In experiments on RuS2 (Pa-3), the formation enthalpy is -47 kcal/mol (298 K). With RPBE, we obtain for pyrite-type RuS2 (Pa-3) a formation energy per atom of -0.42 eV per atom.
Experimentally, Nb3Pb (Pm-3n) has a = 5.27 Å (Cr3Si type). Calculations on A15 Nb3Pb (Pm-3n) with PBE0 yield a unit-cell parameter a of 5.328 Å.
In the lab, NbN (Fm-3m) shows a = 4.375 Å (B1). Calculations on NbN (Fm-3m) with vdW-DF2 yield a unit-cell parameter a of 4.520 Å.
With r2SCAN+D4, we obtain for C15 NbCo2 (Fd-3m) a local spin moment on Nb of 0.29 Bohr magnetons and a local spin moment on Co of 1.59 Bohr magnetons.